{"compound": "ordered ZnGeAs0.5P1.5", "space_group": "C2, #5", "method": "DFT-PBE", "hole eff. mass (directional harmonic avg.) [m0]": 0.154, "ΔE_mix vs. I-42d ZnGeAs2 and I-42d ZnGeP2 [meV per atom]": 4.022}
{"compound": "Hg3O2Cl2", "space_group": "P21/c, #14", "system": "(001) surface plane, 12.8 Å slab", "method": "DFT-PBE", "remark": "doubtful: the cells may differ in a second way, such as a distortion that only some of them made, so their differences needn't come from the stated change", "surface energy per unit area [J m⁻²]": 0.01}